DFT results

Q: What does LDA give for Ru (ruthenium) (remark: doubtful: it includes the strain energy of another functional's geometry)?
A: The energy relative to the fcc structure is -117.3 meV/atom.

Q: What does r2SCAN+D3(BJ) give for Kr in P63/mmc?
A: The energy relative to the fcc structure is 0.00 meV/atom.

Task: estimate the WC result for hcp Ar in P63/mmc (remark: doubtful: it includes the strain energy of another functional's geometry).
Answer: energy relative to the fcc structure 2.08 meV/atom

Task: estimate the r2SCAN+D3(BJ) result for Xe (xenon) in P63/mmc, hexagonal.
Answer: energy relative to the fcc structure -0.01 meV/atom

Q: What does rVV10 give for Rn in Fm-3m, cubic (R-3m starting geometry)?
A: The energy relative to the fcc structure is 0.02 meV/atom and the Poisson's ratio (Hill average) is 0.290.